## monoclinic HfO$_2$, Hf-site Al neighboring Hf-site Al, net spin 2 μB at charge +2 and 1 μB at charge +1
HISS results
remark: the same atoms are lower as another defect; from an extrapolated curve; such barriers missed their lab check, and real ones can be far lower
Marcus-theory energy barrier to electron capture, initial charge +2: 2.42 eV

## α-AlF$_3$(01$\bar{1}$2) with one extra AlF$_3$ formula unit, reaction Al* + F* + NH3(g) → Al(NH2)* + HF(g) at the added Al atom (originally bonded to 5 F), 1.92 nm² cell
RPBE//r2SCAN+rVV10 results
remark: not checked against measurements
ΔE of ligand uptake: 0.41 eV

## reaction Rh(Me-amd)(CO)2* → Rh(Me-amd)(CO)* + CO* on Rh(111) precovered with 11.4 Al per nm², 1.57 nm² cell, Me-amd: N,N'-dimethylacetamidinate
optB88-vdW//rev-vdW-DF2 results
remark: the same calculation in rev-vdW-DF2 missed its lab check on clean surfaces' barriers; the surface itself rearranges; the layer rearranges into a higher form than its reference, and a lower one may exist; an adsorbed state may be short-lived; it may split as it lands; the layer has a lower arrangement that the search missed; the barrier may be far too high, as the path may not begin at the reactant's lowest pose; the search may have missed a lower arrangement of the layer; only an estimate, as no saddle converged
forward barrier E$_a$,fwd, referenced to the adsorbed reactant: 0.53 eV

## reaction Cu(Me-amd)* → Cu(CH3NC(CH3)NCH2)* + H* on Al-terminated θ-CuAl2(001) precovered with 2.2 Me-amd per nm², 1.83 nm² cell, Me-amd: N,N'-dimethylacetamidinate
harmonic transition-state theory on rev-vdW-DF2 results
remark: this method missed its lab check on clean surfaces' barriers; the surface itself rearranges; it may split as it lands; the layer has a lower arrangement that the search missed; the layer rearranges into a higher form than its reference, and a lower one may exist; may be too fast, as any rise to the separated fragments isn't counted
log10 of the forward rate constant in s⁻¹ at 200 °C: -6.0
log10 of the forward rate constant in s⁻¹ at 300 °C: -2.7
log10 of the forward rate constant in s⁻¹ at 400 °C: -0.3

## one H atom on free-standing graphene with a single C vacancy whose 3 rim atoms are replaced by N
r2SCAN+rVV10 results
remark: not checked against measurements; roughly relaxed, and needn't be a minimum or a saddle
energy relative to the gas-phase atom at the neck of the widest pore: -4.62 eV

## RhAl in Pm-3m, Br trapped at a vacancy of Rh, Br next to 8 Al and 6 Rh, including the vacancy's formation, Br taken from HBr with release of H2, removed Rh referred to the pure element
r2SCAN+rVV10 on rescaled r2SCAN geometries results
remark: not checked against measurements
energy of solution ΔE$_{sol}$ (ZPE not included): 6.56 eV
solution energy with zero-point vibrational energy (ZPVE) evaluated at the r2SCAN level: 6.55 eV

## Si(100)-(2×1), with one H on each dimer atom, band of the antisymmetric N-C stretch of CH3 bonded to N (2 modes per cell) at the reacting site after the step Si-H* + HfCp(NMe2)3 → Si-Hf(C5H5)(NMe2)2* + HNMe2, 1.2 nm² cell
rev-vdW-DF2 results
remark: not checked against measurements; the product may have lower forms
infrared intensity per cell for polarization perpendicular to the surface: 12 km/mol

## a free-standing (001) film of 6 cation layers cut from β (C2/m) Ga2O3, indexed on a 12.2 × 3.0 × 5.8 Å cell, 2×1 cell, with 2 × (O replaced by NH) on each face per 37 Å² cell
r2SCAN+rVV10 results
remark: not checked against measurements
mean effective coordination number CN_eff for cation plane 1 from the top surface and its counterpart from the bottom surface: 4.3

## F-covered anatase TiO$_2$(101) surface with 5.2 nm⁻² terminal and 5.2 nm⁻² bridging F, C atom (bonded to 2 H, O and C) of intact adsorbed EtOH, coverage 0.86 per nm²
HSE06 ΔSCF on r2SCAN+rVV10 geometries results
remark: not checked against measurements
C 1s core-level shift (CLS) vs. gas-phase EtOH C bonded to 2 H, O and C: 0.62 eV

## amorphous In-Ga-Zn oxide (In:Ga:Zn = 3:2:1), O atom (bonded to 2 In and 2 Ga; 3.13 Å from the defect) at an O vacancy holding one H (charge +1; as H on metal; the missing O was bonded to 1 In, 1 Ga and 1 Zn; nearest metals Ga at 1.8 Å, In at 2.1 Å, Zn at 2.3 Å, Ga at 3.1 Å and In at 3.7 Å)
HSE06 on r2SCAN geometries results
remark: such values missed their lab check; a learned potential made the glass
¹⁷O quadrupole coupling constant (C_Q): -3.28 MHz

## vanadium nitride (VN) in P$\bar{6}$m2, no. 187, Y diffusion by exchange with a vacancy, on V's site, paired with a vacancy of V, rich limits set by the pure elements or spontaneous vacancies, ignoring other compounds
RPBE on r2SCAN geometries results
remark: the same calculation in r2SCAN missed its lab check; a structure wasn't relaxed in its final electronic state; diffusion in real samples may be far faster
diffusion activation energy at the equilibrium vacancy concentration under V-rich conditions: 5.53 eV
diffusion activation energy at the equilibrium vacancy concentration under N-rich conditions: 3.58 eV

## rutile GeO2 (P42/mnm) with Ti on 2.08% of the Ge sites (7.5×10²⁰ cm⁻³), periodic array of neutral dopants, at the undoped r2SCAN lattice, no spin-orbit coupling
TASK on r2SCAN geometries results
remark: not checked against measurements
CB group velocity divided by that of the pristine host, corrected for supercell folding and taken at the level one electron per impurity atom would reach: 0.99
spectral weight of the unfolded conduction band at the level corresponding to one electron per dopant: 97 %
contribution of titanium orbitals to the conduction band at the hypothetical Fermi surface for one electron per dopant: 0.5 %
percentage contribution of the replaced atom to the undoped conduction band, at the level it would fill to if each dopant gave one electron: 1.2 %

## bixbyite Y$_2$O$_3$, Y-site Ge neighboring O-site N, charge +1, spin 1/2, on the Y site with 6 O at a mean 2.28 Å, about C1 symmetry, nucleus: O with 1 Ge at 1.83 Å and 3 Y at 2.38 to 2.48 Å, 2.84 Å from the atom with the most spin
r2SCAN on HSE06 geometries results
remark: in a test radical the isotropic part was over 25% off the all-electron value
a$_{iso}$(¹⁷O): -6.17 MHz
electron–nuclear dipolar coupling constant T for ¹⁷O (A∥ = A$_{iso}$ + 2T): -4.24 MHz

## wurtzite ZnO in P63mc, Ag on Zn's site next to Na on Zn's site, charge -1, spin 1/2, about Cs symmetry, nucleus: O with 4 Zn at 1.96 to 1.98 Å, 4.9 Å from the atom with the most spin, mean of 2 alike
DD-PBE0 on HSE06 geometries results
remark: sensitive to the k-mesh
a$_{iso}$(¹⁷O): -2.09 MHz
electron–nuclear dipolar coupling constant T for ¹⁷O (A∥ = A$_{iso}$ + 2T): -1.47 MHz
¹⁷O C$_Q$: 0.44 MHz
spin-up minus spin-down electron count in the atom's Voronoi cell: 0.007 electrons

## reaction Si2Cl6* → 2 SiCl3* on Si-terminated tetragonal MoSi2(112) precovered with 3.2 N(CH3)2 per nm², 1.24 nm² cell
harmonic transition-state theory on rev-vdW-DF2 results
remark: this method missed its lab check on clean surfaces' barriers; DFT didn't follow the whole path; may be too fast, as any rise to the separated fragments isn't counted; further bonds break past the saddle
log10 of the forward rate constant in s⁻¹ at 200 °C: -6.3
log10 of the forward rate constant in s⁻¹ at 300 °C: -3.2
log10 of the forward rate constant in s⁻¹ at 400 °C: -1.0
log₁₀ of the reaction probability per gas-surface collision at 300 °C, without blocking by the layer: -15.5

## gas-phase dissociative attachment (e + W(CO)$_3$(NH$_3$) → CO + W(CO)$_2$(NH$_3$)⁻)
CCSD(T)//ωB97X-D3(BJ) results
remark: not checked against measurements
thermochemical onset at 0 K: 1.88 eV

## o-Hf$_{0.5}$Zr$_{0.5}$O$_2$(100) on a-SiO$_2$, Si atom (bonded to 3 O at 1.60 to 1.63 Å and 1 Si at 2.38 Å; 1.4 Å from the defect's centre; 4.9 Å into the amorphous SiO2 from the interface) at an O vacancy (charge 0; 5.7 Å into the amorphous SiO2 from the interface) in a stack
PBEsol ΔSCF on HSE06 geometries results
remark: atoms' shifts narrowly missed their lab check; one small model of the interface; the alloy is an ordered stand-in; the frozen core made Si's shifts 12% too large in test molecules
ΔE$_B$(Si 2p) referenced to the average line position inside the a-SiO$_2$ layer without the defect: -0.94 eV
Si 2p core-level shift in the initial-state approximation, relative to the average for atoms inside the amorphous SiO$_2$ in the absence of the defect: -0.50 eV
final-state contribution to the Si 2p core-level shift relative to the mean line inside defect-free amorphous SiO$_2$: -0.44 eV

## reaction SiH3Cl* → SiH3* + Cl* on Si-terminated MnP-type RhSi(011) (axes b < a < c) precovered with 8.8 Cl per nm², 1.58 nm² cell
optB88-vdW//rev-vdW-DF2 results
remark: not checked against measurements
Δ$_r$E for separately adsorbed species: -0.04 eV

## Si vacancy near the SiO$_2$/4H-SiC(11$\bar{2}$0) interface, 6.8 Å into the 4H-SiC from interface 1, at a site bonded to 4 C
r2SCAN results
remark: one site in one model; the same calculation in HSE06 missed its lab check
spacing of the (q/q−1) and (q+1/q) charge transition levels, U_eff = ε(q/q−1) − ε(q+1/q), at q = -2: 0.39 eV
spacing of the (q/q−1) and (q+1/q) charge transition levels, U_eff = ε(q/q−1) − ε(q+1/q), at q = -3: 0.44 eV

## a single Fe adatom on bare α-quartz SiO2(0001), closed by siloxane bridges
transition-state theory on PBEsol results
remark: the same calculation in r2SCAN+rVV10 missed its lab check on barriers; the prefactor is assumed, and may be tenfold off; only a scale, as the barrier is under 3 kT
hopping rate per path in the second easiest direction at 250 °C: 8.1e+11 s⁻¹
hopping rate per path in the second easiest direction at 400 °C: 1.9e+12 s⁻¹

## C in Fd$\bar{3}$m, no. 227, N substitutional neighboring a Si substitutional, charge 0, Cs symmetry, atom: the defect's N, with 2 C and 1 Si as neighbours
r2SCAN results
Einstein frequency along the stiffest axis (all other atoms fixed): 1079 cm^-1
second-highest vibrational wavenumber from the single-atom partial Hessian (all other atoms frozen): 949 cm^-1
Einstein wavenumber along the softest principal axis (all other atoms fixed): 686 cm^-1

## hydroxyl-covered (0001) face of alpha-Al$_2$O$_3$ bearing 15.3 bridged OH groups per square nanometre, F atom (in F4P; bonded to P; F-P 1.55 Å; one of 2 alike) of reacted PF5 (split into F4HOP (with OH from the slab, with no bond to the surface) and F (on Al)), coverage 0.73 per nm²
r2SCAN ΔSCF on r2SCAN+rVV10 geometries results
remark: not checked against measurements; other products may be lower
F 1s core-level shift vs. the mean of the 5 F atoms bonded to P in gas-phase PF$_5$: -2.14 eV
initial-state contribution to the F 1s core-level shift relative to F bonded to P in gaseous PF$_5$, a mean over 5 such atoms: -1.25 eV
final-state component of the F 1s core-level shift (CLS) vs. F bonded to P in gas-phase PF$_5$, mean of 5 such atoms: -0.89 eV

## macedonite (PbTiO$_3$), Ti-site Ir, in the growth that favours it most, with chemical potentials relative to the elements of 0 eV for Ir and -7.22 eV for Ti
r2SCAN with HSE06 band edges results
remark: not converged with the cell's size; not checked against measurements
E$_f$(q = +3, E$_F$ = E$_{VBM}$): -0.05 eV

## amorphous In-Ga-Zn oxide (In:Ga:Zn = 3:1:2), O atom (bonded to 1 In and 2 Ga; 3.21 Å from the defect) at an O vacancy (charge 0; the missing O was bonded to 1 In and 2 Zn; nearest metals Zn at 1.7 Å, Zn at 1.8 Å, In at 1.8 Å, In at 3.2 Å and Ga at 3.5 Å)
r2SCAN results
remark: such values missed their lab check; a learned potential made the glass
¹⁷O quadrupole coupling constant (C_Q): 5.21 MHz
electric field gradient asymmetry parameter: 0.30